r2SCAN meta-GGA predicts that GaAsO3 (space group Pnma) has a mean atomic volume of 10.6 A^3/atom.

DD-r2SCANH predicts that SmAcO2I2 (space group Pmma) (remark: 4f levels left out) has a difference between the lowest direct and fundamental band gaps (E_dir − Eg) in DD-r2SCANH of 0.00 eV.

r2SCAN meta-GGA gives perovskite YVO3(100) (space group Pnma) a γ_surf of 1.64 J/m2.

r2SCAN meta-GGA gives ZrGeSi(131) (space group Cmcm) a workfunction of 4.32 eV.